At the PBEsol+DMFT level, CuIr5 in P4/mmm, tetragonal shows a maximum dynamically screened moment of a d shell in the paramagnetic state of 0.010 μB, a maximum equal-time d-shell moment of 0.402 μB and a quasiparticle mass renormalization of 1.001.
According to PBEsol+DMFT, WNb2Hf2C5 in R3m, rhombohedral has a maximum dynamically screened moment of a d shell in the paramagnetic state of 0.048 μB, a maximum equal-time d-shell moment of 1.653 μB and a quasiparticle mass renormalization of 1.029.
According to PBEsol+DMFT, InMoMg2O6 in R3, rhombohedral has a maximum dynamically screened moment of a d shell in the paramagnetic state of 0.832 μB and a maximum equal-time d-shell moment of 1.628 μB.
At the PBEsol+DMFT level, CoMg2As2O8 in P-1, triclinic shows a maximum dynamically screened moment of a d shell in the paramagnetic state of 2.888 μB and a maximum equal-time d-shell moment of 2.913 μB.
According to PBEsol+DMFT, Pt6FeIr in P-3m1 (on the lattice of Rh6FeIr) has a maximum dynamically screened moment of a d shell in the paramagnetic state of 2.808 μB and a maximum equal-time d-shell moment of 2.970 μB.
According to PBEsol+DMFT, AuMo2 in I4/mmm, tetragonal has a maximum dynamically screened moment of a d shell in the paramagnetic state of 0.117 μB, a maximum equal-time d-shell moment of 1.777 μB and a quasiparticle mass renormalization of 1.121.
According to PBEsol+DMFT, Cd5Ru6P in Immm, orthorhombic (at a pressure of 20 GPa) has a maximum dynamically screened moment of a d shell in the paramagnetic state of 0.352 μB, a maximum equal-time d-shell moment of 1.528 μB and a quasiparticle mass renormalization of 1.331.
At the PBEsol+DMFT level, MnMg6As2 in P-62m, hexagonal (+1.5% strain along the [0001] axis, no transverse cell relaxation) shows a maximum dynamically screened moment of a d shell in the paramagnetic state of 3.156 μB and a maximum equal-time d-shell moment of 3.280 μB.
According to PBEsol+DMFT, RuOsZr8 in P-1, triclinic has a maximum dynamically screened moment of a d shell in the paramagnetic state of 0.075 μB, a maximum equal-time d-shell moment of 1.485 μB and a quasiparticle mass renormalization of 1.011.
According to PBEsol+DMFT, W3VSe8 in Pmm2, orthorhombic (under biaxial strain of -1% in the (010) plane) has a maximum dynamically screened moment of a d shell in the paramagnetic state of 0.379 μB, a maximum equal-time d-shell moment of 1.847 μB and a quasiparticle mass renormalization of 1.254.
At the PBEsol+DMFT level, ZnNi6Mn in P-6m2, hexagonal shows a maximum dynamically screened moment of a d shell in the paramagnetic state of 3.465 μB and a maximum equal-time d-shell moment of 3.641 μB.
According to PBEsol+DMFT, Ru2MgCa2 in Immm, orthorhombic has a maximum dynamically screened moment of a d shell in the paramagnetic state of 0.078 μB, a maximum equal-time d-shell moment of 1.348 μB and a quasiparticle mass renormalization of 1.134.
At the PBEsol+DMFT level, CuCsBr2I in I4/mmm, tetragonal (in the CsAgBr2I lattice) shows a maximum dynamically screened moment of a d shell in the paramagnetic state of 0.012 μB and a maximum equal-time d-shell moment of 0.422 μB.
At the PBEsol+DMFT level, CaMnSb2 in P4/nmm (+3% biaxial strain in the (001) plane, other dimensions held) shows a maximum dynamically screened moment of a d shell in the paramagnetic state of 4.686 μB and a maximum equal-time d-shell moment of 4.723 μB.
At the PBEsol+DMFT level, C12H36Br2P4Tc in I-42m, tetragonal (at a pressure of 2 GPa) shows a maximum dynamically screened moment of a d shell in the paramagnetic state of 0.920 μB and a maximum equal-time d-shell moment of 1.592 μB.
According to PBEsol+DMFT, Pt8Fe in I4/mmm, tetragonal (remark: doubtful: differences from other cells or methods may come from unequal k-meshes, smearings or other settings) has a maximum dynamically screened moment of a d shell in the paramagnetic state of 2.993 μB and a maximum equal-time d-shell moment of 3.121 μB.
According to PBEsol+DMFT, La2Fe2O3S2 in I4/mmm (-1.2% uniaxial strain along [110]) has a maximum dynamically screened moment of a d shell in the paramagnetic state of 3.784 μB and a maximum equal-time d-shell moment of 3.816 μB.
At the PBEsol+DMFT level, SnFeAgSe4 in Imma, orthorhombic shows a maximum dynamically screened moment of a d shell in the paramagnetic state of 0.967 μB, a maximum equal-time d-shell moment of 1.778 μB and a quasiparticle mass renormalization of 1.915.
According to PBEsol+DMFT, TiMn2S4 in Cm, monoclinic (under biaxial strain of -0.8% in the (001) plane) has a maximum dynamically screened moment of a d shell in the paramagnetic state of 4.333 μB and a maximum equal-time d-shell moment of 4.397 μB.
According to PBEsol+DMFT, Cr2NiZn in P4/mmm has a maximum dynamically screened moment of a d shell in the paramagnetic state of 0.544 μB, a maximum equal-time d-shell moment of 2.129 μB and a quasiparticle mass renormalization of 1.583.
According to PBEsol+DMFT, SnCoRhTi in R3m, rhombohedral has a maximum dynamically screened moment of a d shell in the paramagnetic state of 1.044 μB and a maximum equal-time d-shell moment of 1.581 μB.
At the PBEsol+DMFT level, Co2Pd2Cu in I4mm shows a maximum dynamically screened moment of a d shell in the paramagnetic state of 1.335 μB, a maximum equal-time d-shell moment of 1.802 μB and a quasiparticle mass renormalization of 3.267.
According to PBEsol+DMFT, AlAg2Ti in Fm-3m, cubic has a maximum dynamically screened moment of a d shell in the paramagnetic state of 0.289 μB, a maximum equal-time d-shell moment of 1.715 μB and a quasiparticle mass renormalization of 1.264.
According to PBEsol+DMFT, ZnV2O in Cmcm, orthorhombic (in the Ti2ZnO lattice) has a maximum dynamically screened moment of a d shell in the paramagnetic state of 0.754 μB, a maximum equal-time d-shell moment of 2.154 μB and a quasiparticle mass renormalization of 2.010.